| formula | case | method | As self-force constant along the softest principal axis [eV/Å²] | middle eigenvalue of the on-site force-constant matrix of As [eV/Å²] | on-site force constant of As along the stiffest direction [eV/Å²] |
|---|---|---|---|---|---|
| α-Al2O3 | arsenic-for-oxygen substitution, neutral charge state with 1 unpaired electron | HSE06 | 9.7 | 29.3 | 41.1 |